First-principles data

Formula & System & Method & Remark & Result \\
\hline
wurtzite AlN & Y substituting for Al next to an Al-site vacancy (Y$_\text{Al}$–V$_\text{Al}$), charge -3, atom: Al with 4 N at 1.77 to 1.92 Å, 3.2 Å from the defect & r²SCAN ΔSCF & such values missed their lab check, which had only other elements & change in aluminum 2p binding energy from its perfect-crystal value -1.70 eV; Al 2p BE shift due to initial-state effects, relative to the perfect lattice -1.66 eV; ΔE$_B$(Al 2p) due to final-state effects (vs. the pristine host) -0.04 eV \\
amorphous InGaZnO$_4$ with an amorphous Al$_2$O$_3$ overlayer & Al atom (bonded to 3 O at 1.71 to 1.75 Å and 1 N at 2.05 Å; bonded to the added N; 2.1 Å into the amorphous Al2O3 from the interface) at an O vacancy with 2 N in place of 2 O beside it (charge +6; 0.1 Å into the amorphous Al2O3 from the interface) in a stack & HSE06 ΔSCF & atoms' shifts narrowly missed their lab check; one small model of the interface; includes a wider rearrangement of the stack; an unsure alignment; atoms move off their sites; the frozen core made Al's shifts 12% off in test molecules & Al 2p XPS peak shift toward higher binding energy from the average position inside the amorphous Al$_2$O$_3$ before the defect is introduced 2.72 eV \\
amorphous HfO2 between Ti3AlC(001) electrodes & Al atom (bonded to 1 N at 2.07 Å and 5 Ti at 2.65 to 3.00 Å; bonded to the added N; in the electrode's outer plane) at interstitial N (0.3 Å outside the electrode's outer plane) in a stack & PBEsol ΔSCF on r²SCAN geometries & atoms' shifts narrowly missed their lab check; one small model of the interface; the stack's own moments are left out; the frozen core made Al's shifts 12% off in test molecules & Al 2p CLS vs. the same atom with the defect absent 0.42 eV; initial-state term of ΔE$_B$(Al 2p) relative to the same atom in the defect-free model 0.30 eV; screening part of the defect-induced Al 2p core-level shift (same atom, with vs. without the defect) 0.12 eV \\